Calculated properties

1T-platinum disulfide, at a pressure of 3 GPa by HSE06+D3(BJ) (remark: doubtful: the gap is so narrow that the bands may be crossed or inverted) => calculated band gap 0.11 eV [experiment: PtS2 (P-3m1) at ambient pressure: band gap = 0.95 eV (layer-type structure)]